Calculated properties

* diamond cubic elemental silicon, Sn-Te pair (Sn_Si–Te_Si), charge +1, spin 1/2, about C3v symmetry, nucleus: Te with 3 Si at 2.62 to 2.63 Å and 1 Sn at 2.83 Å, part of the defect, 2.62 Å from the atom with the most spin: r2SCAN on HSE06 geometries (remark: probably depends on the cell's size; the isotropic part lacks core polarization; in a test radical the isotropic part was over 25% off the all-electron value) A_iso(¹²⁵Te) -2979 MHz, anisotropic ¹²⁵Te hyperfine constant b (A∥ = a + 2b) -21.1 MHz
* antipolar orthorhombic (Pbca) ZrO2 doped with 6.25 cat.% La, charge-compensated by oxygen vacancies on 1.56% of the O sites, clamped to the polar phase's (001) plane at -2% biaxial strain, in its own lowest orientation, one quasi-random Zr30La2O63 cell: r2SCAN+rVV10 (remark: not checked against measurements) energy above the polar Pca2_1 film -34.0 meV per formula unit
* CHCHO* → HCO* + CH* on Ir(100): harmonic transition-state theory on r2SCAN+rVV10//rev-vdW-DF2 (remark: the same calculation in rev-vdW-DF2 missed its lab check on barriers) log10 of the forward rate constant in s⁻¹ at 200 °C 1.9, log10 of the forward rate constant in s⁻¹ at 300 °C 3.9, log10 of the forward rate constant in s⁻¹ at 400 °C 5.3, log10 of the backward rate constant in site⁻¹ s⁻¹ at 300 °C and unit coverages -2.7
* non-crystalline In-Zn oxide of metal composition In:Zn = 1:2, In atom (bonded to 4 O and 1 H; to 5 O without the defect; 1.84 Å from the defect) at an O vacancy holding two H (charge 0; as two H on metals; the missing O was bonded to 2 In and 1 Zn; nearest metals Zn at 1.8 Å, In at 1.9 Å, In at 2.4 Å, In at 3.1 Å and Zn at 3.6 Å): HSE06 on r2SCAN geometries (remark: such values missed their lab check, which had only other elements; a learned potential made the glass) ¹¹⁵In quadrupolar coupling constant C_Q -208 MHz